Computed values

[DFT-r2SCAN] SiC in #61, (100) slab: γ_surf = 2.55 J m-2 [measured: SiC (phase not stated): mean surface energy 2.8 J/m² (ceramic)]
[r2SCAN+rVV10] InTe in Pm-3m, (111) surface: γ_surf = 0.12 J m-2
[DFT-r2SCAN] TaSi2 in I4/mmm, (101) surface: γ_surf = 2.18 J m-2
[r2SCAN+rVV10] ScBr3 in #167, (11-20) slab: γ_surf = 0.38 J m-2
[DFT-PBEsol] Ca5Sm2Rh in C2/m, (100) surface: γ_surf = 0.56 J m-2
[r2SCAN+rVV10] Ge2Te3 in C2, (001) surface: γ_surf = 0.14 J m-2
[DFT-r2SCAN] Cs2ZrTe3 in #14, (010) slab: γ_surf = 0.20 J m-2
[DFT-r2SCAN] Ni2BeSi2 in #164, (11-20) slab, ISPIN = 1: γ_surf = 1.70 J m-2
[DFT-r2SCAN] chalcopyrite ZnGeSb2 in #122, (100) slab: γ_surf = 0.63 J m-2
[DFT-r2SCAN] Mo3C2 in Pnnm, (100) surface: γ_surf = 2.49 J m-2
[DFT-r2SCAN] Pb4Sn2TaSbO13 in #4, (100) slab: γ_surf = 1.02 J m-2
[r2SCAN+rVV10] CoGeTe in P21/c, (11-1) surface, no spin: γ_surf = 1.34 J m-2
[DFT-r2SCAN] VO2 in #164, (0001) slab: γ_surf = 0.04 J m-2
[r2SCAN+U] BaV4O11 in #36, (001) slab (remark: may be polar): γ_surf = 0.30 J m-2
[DFT-r2SCAN] NiCuBe2 in #225, (111) slab, ISPIN = 1: γ_surf = 2.32 J m-2
[r2SCAN+rVV10] K2Sr6Cd7Ge39 in #146, (10-10) slab (remark: perhaps lowered by a distortion): γ_surf = 0.81 J m-2